Computed values

Formula, Symmetry, Functional, αe, Electron polaron binding energy [meV], m*_pol (electron) [m0], Hole polaron coupling constant (Froehlich alpha), Mean polar LO phonon energy [meV]
AgCsCl2, "P4/nmm, #129", r2SCAN+rVV10 and r2SCAN, 3.04, 59, 0.68, 8.61, 19